Computed values

Calculations on a H atom occupying an O lattice site (next to 2 Mg and 4 Zn) in Mg<sub>2</sub>ZnO<sub>3</sub> [I4/mmm] (sublattice concentration 1/15) with AM05 (remark: doubtful: it includes the strain energy of another functional's geometry) yield a substitution energy of 5.80 eV.